r2SCAN+rVV10 predicts that triclinic C18H20N4NiO6 (P-1) has a Ni local moment of 1.66 μB.

r2SCAN+rVV10 predicts that triclinic C14H10Hg2S2 (P-1) has a volume of 12 A^3/atom.

DFT-r2SCAN predicts that monoclinic Ba2GdB2O6Cl (P2_1/m) has a stiffness matrix element C11 of 172 GPa, a stiffness matrix element C12 of 43.8 GPa, a stiffness matrix element C13 of 55.3 GPa, a stiffness matrix element C22 of 147 GPa, a stiffness matrix element C23 of 56.7 GPa and a stiffness matrix element C33 of 83.0 GPa.

r2SCAN+rVV10 predicts that AgMnTe2 (Ibam) has an Ag-4d N(EF) per eV per Ag atom of 0.072, a Mn-3d N(EF) per eV per Mn atom of 0.14, a Te-5s N(EF) per eV per Te atom of 0.003 and a Te-5p N(EF) per eV per Te atom of 0.45.